Computed values

Sr2Cu3O5 [Immm]; r²SCAN; magnetic moment 0.00 μB per atom
tetragonal ordered Mg0.5Cd0.5Se [P-4m2], Li at the Mg position, defect formation energy minimized over growth conditions; r2SCAN+rVV10 with HSE06 band edges (remark: further charges may be stable); formation energy with Fermi level in mid gap 0.38 eV
triclinic NaO8PrSe2 [P-1], O vacancy, 2i site at (0.44, 0.41, 0.18); r2SCAN with HSE06 band edges (remark: further charges may be stable); zero phonon line (electron capture at charge +1) 4.41 eV; relaxation energy (electron capture at charge +1) 1.17 eV; mean phonon energy (electron capture at charge +1) 59 meV; lower bound on the Huang Rhys factor (electron capture at charge +1) 19.9; classical barrier to nonradiative capture (electron capture at charge +1) 2.26 eV; emission peak if radiative (electron capture at charge +1) 3.24 eV
trigonal CN2O2Sm2 [P-3m1], O vacancy, defect formation energy minimized over growth conditions; r2SCAN with HSE06 band edges (remark: further charges may be stable); formation energy with Fermi level at valence band top (charge -4) 22.36 eV
orthorhombic B6Rh8Sr3(111) surface [Fmmm], terminated by a half layer of Rh, with B and Sr beneath; r²SCAN; work function 3.45 eV
monoclinic HfO2 [P21/c], C interstitial defect; DD-RSH-CAM (remark: further charges may be stable); transition level above valence band (+4/+2) 2.90 eV; transition level below conduction band (+4/+2) 3.97 eV; transition level above valence band (+2/+1) 4.30 eV; transition level below conduction band (+2/+1) 2.57 eV; transition level above valence band (+1/0) 4.42 eV; transition level below conduction band (+1/0) 2.44 eV
C7H12Li2O11S [P-1], (1-10) surface, ending in O over H; r2SCAN+rVV10; calculated gap at face 2.91 eV
trigonal Ga2Mg2Se5(0001) surface [P-3m1], Se-terminated, with Ga beneath; r2SCAN+rVV10; surface energy 0.13 J/m²